{"compound": "Rb2CuAuF8", "space_group": "Immm", "method": "HSE06", "theoretical energy band gap [eV]": 3.24}
{"compound": "Tl3CeSb2Te6", "space_group": "C2/m", "method": "r2SCAN+rVV10", "theoretical energy band gap [eV]": 0.57}
{"compound": "Mn3Rh2Se8", "space_group": "C2/m", "method": "HSE06", "theoretical energy band gap [eV]": 0.56}
{"compound": "BaCaAl2", "space_group": "Cmcm", "method": "r2SCAN", "theoretical energy band gap [eV]": 0.00}
{"compound": "Rb3U2NpSe6", "space_group": "C2/m", "method": "HSE06", "theoretical energy band gap [eV]": 1.18}
{"compound": "Ba3Sr2InAl5", "space_group": "P-6m2", "method": "r2SCAN", "theoretical energy band gap [eV]": 0.00}
{"compound": "CaPdO(AsO4)", "space_group": "P-1", "method": "HSE06", "theoretical energy band gap [eV]": 1.19}
{"compound": "TiSeO3F2", "space_group": "P21/c", "method": "HSE06", "theoretical energy band gap [eV]": 4.44}
{"compound": "NaBaPuCl6", "space_group": "P-31c", "method": "HSE06", "theoretical energy band gap [eV]": 3.72}
{"compound": "RbTcF5", "space_group": "C2/c", "method": "HSE06", "theoretical energy band gap [eV]": 3.43}
{"compound": "C8H18S2Te", "space_group": "C2/c", "method": "HSE06", "theoretical energy band gap [eV]": 3.67}
{"compound": "MnSn5Se6", "space_group": "C2/m", "method": "HSE06", "theoretical energy band gap [eV]": 0.40}